Calculated properties

- tetragonal intermetallic Ta3TiRh4 in I4/mmm: MS1 formation energy -0.6 eV/atom